AgAuSe2 (C2/m)
functional: r2SCAN
average of the 3 shortest interatomic distances from the Se site: 2.523 Å